First-principles data

We ran DFT (PBE) on an isolated sheet of HfSnSe₄ and found that its density of states within about 0.2 eV of the Fermi level is 0.195 states/eV per atom. We ran DFT (PBE) on AuCuSn₂ (No. 164) (under biaxial strain of -2.4% in the (10-10) plane, other dimensions fixed) and found that its density of states within about 0.2 eV of the Fermi level is 0.321 states/eV per atom, its mean Fermi velocity is 11.32 10⁵ m/s, its energy relative to the unstrained cell is 14.45 meV/atom and its mean in-plane stress, positive in tension is -4.712 GPa. We ran DFT (PBEsol) on VNb₃N₄ (No. 166) and found that its density of states within about 0.2 eV of the Fermi level is 0.583 states/eV per atom. We ran DFT (PBE) on TiTaPt2Si4 (P2/m) and found that its density of states within about 0.2 eV of the Fermi level is 0.420 states/eV per atom. When HfNbSiGe (Pmmm) is calculated with DFT (PBE), the density of states within about 0.2 eV of the Fermi level is 0.531 states/eV per atom. We ran AM05 on gamma′-Fe4C (Pm-3m) (+0.8% uniaxial strain along [110]) and found that its density of states within about 0.2 eV of the Fermi level is 1.026 states/eV per atom, its spin polarisation near the Fermi level is -74.81 % and its largest spin moment on one atom is 3.036 μB. We ran TPSS on LaPd₂As₂ (No. 139) (biaxially strained by +1.5% in the (001) plane) and found that its density of states within about 0.2 eV of the Fermi level is 0.325 states/eV per atom. We ran revPBE on SrAg₂Si₂ (No. 139) and found that its density of states within about 0.2 eV of the Fermi level is 0.307 states/eV per atom. We ran DFT (PBE) on YbNi₂SiGe (No. 107) and found that its density of states within about 0.2 eV of the Fermi level is 0.617 states/eV per atom, its shear modulus (Hill average) is 45.75 GPa, its Young's modulus (Hill average) is 119.5 GPa, its elastic constant C11 is 172.4 GPa, its elastic constant C12 is 50.21 GPa and its elastic constant C13 is 79.78 GPa. When an isolated sheet of rhenium ditelluride (ReTe₂) is calculated with DFT (PBE), the density of states within about 0.2 eV of the Fermi level is 0.677 states/eV per atom. When VSnS₄ (No. 65) (under 3 GPa pressure) is calculated with DFT (PBE), the density of states within about 0.2 eV of the Fermi level is 0.370 states/eV per atom, the spin polarisation near the Fermi level is 62.59 % and the largest spin moment on one atom is 1.480 μB. When Hf₃Ti₃C₄ (No. 156) is calculated with TPSS, the density of states within about 0.2 eV of the Fermi level is 0.395 states/eV per atom.